Relaxed structures from a DFT study of N2H4 adsorbed on Ir(100)

They can include metastable forms and reference structures, such as a clean host or a free molecule. Learned potentials proposed many of the starting structures, and made any amorphous part.

A slab (H4Ir80N2), relaxed in rev-vdW-DF2 with the first 48 atoms held:
86
Lattice="10.9144 0 0 0 10.9144 0 0 0 25" pbc="T T F"
Ir 0 0 6
Ir 2.729 0 6
Ir 5.457 0 6
Ir 8.186 0 6
Ir 0 2.729 6
Ir 2.729 2.729 6
Ir 5.457 2.729 6
Ir 8.186 2.729 6
Ir 0 5.457 6
Ir 2.729 5.457 6
Ir 5.457 5.457 6
Ir 8.186 5.457 6
Ir 0 8.186 6
Ir 2.729 8.186 6
Ir 5.457 8.186 6
Ir 8.186 8.186 6
Ir 1.364 1.364 7.929
Ir 4.093 1.364 7.929
Ir 6.822 1.364 7.929
Ir 9.55 1.364 7.929
Ir 1.364 4.093 7.929
Ir 4.093 4.093 7.929
Ir 6.822 4.093 7.929
Ir 9.55 4.093 7.929
Ir 1.364 6.822 7.929
Ir 4.093 6.822 7.929
Ir 6.822 6.822 7.929
Ir 9.55 6.822 7.929
Ir 1.364 9.55 7.929
Ir 4.093 9.55 7.929
Ir 6.822 9.55 7.929
Ir 9.55 9.55 7.929
Ir 0 0 9.859
Ir 2.729 0 9.859
Ir 5.457 0 9.859
Ir 8.186 0 9.859
Ir 0 2.729 9.859
Ir 2.729 2.729 9.859
Ir 5.457 2.729 9.859
Ir 8.186 2.729 9.859
Ir 0 5.457 9.859
Ir 2.729 5.457 9.859
Ir 5.457 5.457 9.859
Ir 8.186 5.457 9.859
Ir 0 8.186 9.859
Ir 2.729 8.186 9.859
Ir 5.457 8.186 9.859
Ir 8.186 8.186 9.859
Ir 1.351 1.348 11.836
Ir 4.089 1.368 11.815
Ir 6.818 1.372 11.81
Ir 9.556 1.355 11.827
Ir 1.367 4.091 11.813
Ir 4.093 4.091 11.819
Ir 6.821 4.095 11.819
Ir 9.547 4.095 11.813
Ir 1.358 6.831 11.827
Ir 4.097 6.814 11.81
Ir 6.825 6.817 11.815
Ir 9.563 6.838 11.836
Ir 1.361 9.55 11.835
Ir 6.821 9.549 11.815
Ir 4.093 9.551 11.815
Ir 9.553 9.551 11.835
Ir 5.456 0.002 13.636
Ir 8.164 0.003 13.627
Ir 2.73 2.73 13.643
Ir 5.457 2.729 13.638
Ir 8.183 2.73 13.642
Ir -0.001 2.752 13.64
Ir 0.001 5.433 13.64
Ir 2.732 5.455 13.642
Ir 5.457 5.457 13.638
Ir 8.184 5.456 13.643
Ir 2.751 8.182 13.627
Ir 5.459 8.184 13.636
Ir 8.172 8.191 13.642
Ir 2.743 10.909 13.642
Ir 0.002 0.082 13.727
Ir 10.912 8.104 13.727
N 0.222 8.854 15.734
N 10.691 10.246 15.734
H 1.247 8.856 15.872
H 9.667 10.243 15.871
H 10.671 8.307 16.471
H 0.243 10.793 16.471

A slab (H4Ir80N2), relaxed in rev-vdW-DF2 with the first 48 atoms held:
86
Lattice="10.9144 0 0 0 10.9144 0 0 0 25" pbc="T T F"
Ir 0 0 6
Ir 2.729 0 6
Ir 5.457 0 6
Ir 8.186 0 6
Ir 0 2.729 6
Ir 2.729 2.729 6
Ir 5.457 2.729 6
Ir 8.186 2.729 6
Ir 0 5.457 6
Ir 2.729 5.457 6
Ir 5.457 5.457 6
Ir 8.186 5.457 6
Ir 0 8.186 6
Ir 2.729 8.186 6
Ir 5.457 8.186 6
Ir 8.186 8.186 6
Ir 1.364 1.364 7.929
Ir 4.093 1.364 7.929
Ir 6.822 1.364 7.929
Ir 9.55 1.364 7.929
Ir 1.364 4.093 7.929
Ir 4.093 4.093 7.929
Ir 6.822 4.093 7.929
Ir 9.55 4.093 7.929
Ir 1.364 6.822 7.929
Ir 4.093 6.822 7.929
Ir 6.822 6.822 7.929
Ir 9.55 6.822 7.929
Ir 1.364 9.55 7.929
Ir 4.093 9.55 7.929
Ir 6.822 9.55 7.929
Ir 9.55 9.55 7.929
Ir 0 0 9.859
Ir 2.729 0 9.859
Ir 5.457 0 9.859
Ir 8.186 0 9.859
Ir 0 2.729 9.859
Ir 2.729 2.729 9.859
Ir 5.457 2.729 9.859
Ir 8.186 2.729 9.859
Ir 0 5.457 9.859
Ir 2.729 5.457 9.859
Ir 5.457 5.457 9.859
Ir 8.186 5.457 9.859
Ir 0 8.186 9.859
Ir 2.729 8.186 9.859
Ir 5.457 8.186 9.859
Ir 8.186 8.186 9.859
Ir 1.365 1.361 11.835
Ir 4.083 1.358 11.827
Ir 6.824 1.367 11.813
Ir 9.567 1.351 11.836
Ir 1.363 4.093 11.815
Ir 4.101 4.097 11.81
Ir 6.824 4.093 11.819
Ir 9.546 4.089 11.815
Ir 1.365 6.821 11.815
Ir 4.097 6.825 11.815
Ir 6.819 6.821 11.819
Ir 9.542 6.817 11.81
Ir 6.819 9.547 11.813
Ir 1.364 9.553 11.835
Ir 4.076 9.563 11.836
Ir 9.559 9.556 11.827
Ir 5.481 0 13.64
Ir 8.162 -0.001 13.64
Ir 0.005 2.742 13.642
Ir 5.459 2.732 13.641
Ir 8.185 2.73 13.642
Ir 2.732 2.751 13.627
Ir 2.731 5.458 13.635
Ir 5.457 5.457 13.638
Ir 8.186 5.457 13.638
Ir 10.912 5.455 13.635
Ir 2.724 8.171 13.642
Ir 5.458 8.184 13.642
Ir 8.184 8.182 13.641
Ir 10.911 8.163 13.627
Ir 10.832 0.001 13.728
Ir 2.811 10.912 13.728
N 2.057 0.232 15.732
N 0.671 10.683 15.733
H 2.039 1.258 15.859
H 0.689 9.657 15.861
H 0.121 0.22 16.476
H 2.607 10.695 16.476

A slab (H4Ir80N2), relaxed in rev-vdW-DF2 with the first 48 atoms held:
86
Lattice="10.9144 0 0 0 10.9144 0 0 0 25" pbc="T T F"
Ir 0 0 6
Ir 2.729 0 6
Ir 5.457 0 6
Ir 8.186 0 6
Ir 0 2.729 6
Ir 2.729 2.729 6
Ir 5.457 2.729 6
Ir 8.186 2.729 6
Ir 0 5.457 6
Ir 2.729 5.457 6
Ir 5.457 5.457 6
Ir 8.186 5.457 6
Ir 0 8.186 6
Ir 2.729 8.186 6
Ir 5.457 8.186 6
Ir 8.186 8.186 6
Ir 1.364 1.364 7.929
Ir 4.093 1.364 7.929
Ir 6.822 1.364 7.929
Ir 9.55 1.364 7.929
Ir 1.364 4.093 7.929
Ir 4.093 4.093 7.929
Ir 6.822 4.093 7.929
Ir 9.55 4.093 7.929
Ir 1.364 6.822 7.929
Ir 4.093 6.822 7.929
Ir 6.822 6.822 7.929
Ir 9.55 6.822 7.929
Ir 1.364 9.55 7.929
Ir 4.093 9.55 7.929
Ir 6.822 9.55 7.929
Ir 9.55 9.55 7.929
Ir 0 0 9.859
Ir 2.729 0 9.859
Ir 5.457 0 9.859
Ir 8.186 0 9.859
Ir 0 2.729 9.859
Ir 2.729 2.729 9.859
Ir 5.457 2.729 9.859
Ir 8.186 2.729 9.859
Ir 0 5.457 9.859
Ir 2.729 5.457 9.859
Ir 5.457 5.457 9.859
Ir 8.186 5.457 9.859
Ir 0 8.186 9.859
Ir 2.729 8.186 9.859
Ir 5.457 8.186 9.859
Ir 8.186 8.186 9.859
Ir 1.359 1.37 11.83
Ir 4.092 1.362 11.818
Ir 6.822 1.362 11.818
Ir 9.555 1.369 11.83
Ir 1.357 4.085 11.834
Ir 4.091 4.096 11.818
Ir 6.823 4.096 11.818
Ir 9.558 4.084 11.834
Ir 1.367 6.821 11.816
Ir 4.095 6.824 11.819
Ir 6.82 6.824 11.82
Ir 9.547 6.82 11.816
Ir 4.095 9.548 11.819
Ir 6.82 9.549 11.819
Ir 1.367 9.552 11.818
Ir 9.547 9.552 11.818
Ir 2.728 0.002 13.643
Ir 5.457 0 13.641
Ir 8.186 0.001 13.642
Ir 2.748 2.729 13.635
Ir 5.457 2.729 13.636
Ir 8.167 2.728 13.635
Ir 2.728 5.457 13.641
Ir 5.457 5.458 13.641
Ir 8.187 5.457 13.642
Ir 10.913 5.478 13.636
Ir 0 8.187 13.635
Ir 2.728 8.185 13.642
Ir 5.457 8.186 13.64
Ir 8.186 8.186 13.642
Ir 0 10.899 13.634
Ir -0.001 2.728 13.731
N 0.016 2.672 15.859
H 0.777 2.044 16.143
H 10.053 2.232 16.163
H 1.033 4.332 16.277
H 10.323 4.517 16.303
N 0.165 3.893 16.62

A slab (H4Ir80N2), relaxed in rev-vdW-DF2 with the first 48 atoms held:
86
Lattice="10.9144 0 0 0 10.9144 0 0 0 25" pbc="T T F"
Ir 0 0 6
Ir 2.729 0 6
Ir 5.457 0 6
Ir 8.186 0 6
Ir 0 2.729 6
Ir 2.729 2.729 6
Ir 5.457 2.729 6
Ir 8.186 2.729 6
Ir 0 5.457 6
Ir 2.729 5.457 6
Ir 5.457 5.457 6
Ir 8.186 5.457 6
Ir 0 8.186 6
Ir 2.729 8.186 6
Ir 5.457 8.186 6
Ir 8.186 8.186 6
Ir 1.364 1.364 7.929
Ir 4.093 1.364 7.929
Ir 6.822 1.364 7.929
Ir 9.55 1.364 7.929
Ir 1.364 4.093 7.929
Ir 4.093 4.093 7.929
Ir 6.822 4.093 7.929
Ir 9.55 4.093 7.929
Ir 1.364 6.822 7.929
Ir 4.093 6.822 7.929
Ir 6.822 6.822 7.929
Ir 9.55 6.822 7.929
Ir 1.364 9.55 7.929
Ir 4.093 9.55 7.929
Ir 6.822 9.55 7.929
Ir 9.55 9.55 7.929
Ir 0 0 9.859
Ir 2.729 0 9.859
Ir 5.457 0 9.859
Ir 8.186 0 9.859
Ir 0 2.729 9.859
Ir 2.729 2.729 9.859
Ir 5.457 2.729 9.859
Ir 8.186 2.729 9.859
Ir 0 5.457 9.859
Ir 2.729 5.457 9.859
Ir 5.457 5.457 9.859
Ir 8.186 5.457 9.859
Ir 0 8.186 9.859
Ir 2.729 8.186 9.859
Ir 5.457 8.186 9.859
Ir 8.186 8.186 9.859
Ir 1.365 1.366 11.818
Ir 4.098 1.359 11.83
Ir 6.817 1.359 11.83
Ir 9.55 1.367 11.818
Ir 1.363 4.095 11.819
Ir 4.09 4.091 11.818
Ir 6.824 4.091 11.818
Ir 9.552 4.095 11.819
Ir 1.363 6.819 11.82
Ir 4.09 6.823 11.816
Ir 6.824 6.822 11.816
Ir 9.552 6.819 11.819
Ir 1.366 9.547 11.818
Ir 9.549 9.547 11.818
Ir 4.101 9.559 11.834
Ir 6.815 9.558 11.834
Ir 0 0 13.637
Ir 2.71 0 13.635
Ir 8.205 0 13.634
Ir 0 2.729 13.642
Ir 2.729 2.728 13.643
Ir 5.457 2.744 13.634
Ir 8.185 2.727 13.643
Ir 0 5.457 13.64
Ir 2.729 5.457 13.642
Ir 5.457 5.456 13.635
Ir 8.185 5.457 13.642
Ir 0 8.185 13.641
Ir 2.73 8.186 13.642
Ir 5.456 8.165 13.636
Ir 8.185 8.186 13.641
Ir 5.457 0.001 13.731
N 5.479 0.062 15.858
H 6.249 0.682 16.139
H 4.608 0.514 16.163
H 4.851 9.14 16.309
H 6.477 9.306 16.278
N 5.616 9.756 16.622
